DFT results

* Cu2InGaTe4 (space group I-4, No. 82), ε_biax = +2.25% in the (110) plane: r²SCAN lowest optical phonon at the zone centre (negative if imaginary) 56.24 cm⁻¹
* MnGaSi (space group I4/mmm, No. 139), (001)-plane biaxial strain: +2%, cell clamped out of plane: SG4 density of states within about 0.2 eV of the Fermi level 0.655 states/eV per atom, energy relative to the unstrained cell 11.14 meV/atom, mean in-plane stress, positive in tension 6.703 GPa
* Cs3KPt2H4 (space group P-4m2, No. 115), constrained to the KRb3Pt2H4 lattice: r²SCAN (remark: without LO-TO splitting) top optical phonon 2043 cm⁻¹
* Sc4N2SbTe (space group P-6m2, No. 187): LDA calculated band gap 0.0 eV
* Mo4S2Se5Te (space group P3m1, No. 156), constrained to the Ti4S2Se5Te lattice: r²SCAN+rVV10 (remark: without LO-TO splitting) top optical phonon 327 cm⁻¹
* Sr2Na2AsPO8 (space group Amm2): DD-RSH-CAM+SOC calculated band gap 8.2 eV
* Cd3Mg2Se5 (space group R3m), +1.2% shear strain between [1-100] and [11-20]: HSE06 calculated smallest direct gap 1.912 eV, energy relative to the unstrained cell 0.243 meV/atom, shear stress 0.232 GPa
* SiSeS (space group P2/m, No. 10): rVV10 lowest optical phonon at the zone centre (negative if imaginary) 114.6 cm⁻¹
* Ba3SrCd2S6 (space group Cm, No. 8): PBEsol mean electron mass 0.28 electron masses
* SrCaAuSb (space group F-43m, No. 216): HSE06 mean electron mass 0.31 electron masses
* Cd2Zn3S2Te3 (space group R3m, No. 160), (0001)-plane biaxial strain: +2.4%, cell clamped out of plane: HSE06 (remark: without LO-TO splitting) top optical phonon 301 cm⁻¹
* Hf3Zr (space group Pmm2), on the lattice of Sc3Zr: r²SCAN electron-phonon coupling constant λ 0.446, electrons' mean free path at 300 K 4.267 nm
* YHS2 (space group Pmn2_1, No. 31): optB88-vdW energy of formation -1.5 eV per atom
* RbBaSrTlI6 (space group R3, No. 146): PBEsol volume 49 Å³ per atom
* Sr4SnGeO8 (space group C2/m): PBEsol energy of formation -2.5 eV per atom
* NaMoTl2F6 (space group Fm-3m, No. 225): r²SCAN+rVV10 energy of formation -2.5 eV per atom
* Sn2PbSi5 (space group P-42m, No. 111), uniaxial strain ∥ [001]: -2.25%: r²SCAN energy relative to the unstrained cell 3.278 meV/atom, uniaxial stress, positive in tension -1.748 GPa
* Mo2Si (space group I4/mmm, No. 139): rVV10 density of states within about 0.2 eV of the Fermi level 0.727 states/eV per atom, mean Fermi velocity 3.919 10⁵ m/s
* MgSiPAs (space group I212121): PBEsol calculated band gap 1.1 eV
* D1a WNi4: r²SCAN lowest optical phonon at the zone centre (negative if imaginary) 179.4 cm⁻¹
* Mg2GeSiP4 (space group I-4, No. 82), constrained to the Mg2SnSiP4 lattice: MACE-MPA-0 (machine-learned potential) (remark: without LO-TO splitting) top optical phonon 349 cm⁻¹
* TiTaCN (space group P31m, No. 157), constrained to the VTaCN lattice: r²SCAN mean distance to the nearest neighbour 2.046 Å, mean distance from the Ti site to its first shell of neighbours 2.090 Å
* FeTaF6 (space group Fm-3m, No. 225): PET-OMat-S (machine-learned potential) lowest optical phonon at the zone centre (negative if imaginary) 52.05 cm⁻¹
* LuPdCuSn (space group F-43m), on the lattice of ScPdCuSn: HSE06 calculated band gap 0.0 eV
* Zr3Al (space group Pmmn, No. 59): r²SCAN electron-phonon coupling constant λ 0.627, electrons' mean free path at 300 K 2.274 nm
* Cs2KZrOH5 (space group I4mm, No. 107), under uniaxial strain of +1% in the [100] direction, other dimensions fixed: HSE06 calculated band gap 3.1 eV
* Ni6GeSi2 (space group P-6): SevenNet-l3i5 (machine-learned potential) (remark: doubtful: it relaxed to a cell whose proportions differ from the given one's by over 8%) lowest optical phonon at the zone centre (negative if imaginary) 109.1 cm⁻¹
* In2AlP3 (space group Cm): r²SCAN volume 21 Å³ per atom
* ZrPd2Au (space group I4/mmm), at 10 GPa: PBEsol lowest optical phonon at the zone centre (negative if imaginary) 138.3 cm⁻¹
* Sr5MgS6 (space group C2/m, No. 12), uniaxial strain ∥ [010]: -2.4%: PET-OMat-S (machine-learned potential) energy relative to the unstrained cell 3.516 meV/atom, uniaxial stress, positive in tension -1.798 GPa
* Ta4Ge3P (space group C2, No. 5): r²SCAN (remark: doubtful: the cell and its end members may not have kept one structure) energy of mixing from TaGe and TaP in the I41md structure 3.587 meV/atom
* V6RhPd (space group Pm-3, No. 200): r²SCAN energy of formation -0.3 eV per atom